Computed values

HSE06 + spin-orbit coupling gives p-type carriers in ordered Hg0.5Cd0.5Se in Cm a Seebeck coefficient α for a doping density of 1e+18/cm³ at 300 K of 485 μV K⁻¹, a Seebeck coefficient α for a doping density of 1e+19/cm³ at 300 K of 291 μV K⁻¹, a Seebeck coefficient α for a doping density of 1e+20/cm³ at 300 K of 122 μV K⁻¹ and a Seebeck coefficient α for a doping density of 1e+21/cm³ at 300 K of 43 μV K⁻¹.

r2SCAN+U gives Ni2GaSbO6 in R3 a V/N of 10.3 A^3/atom.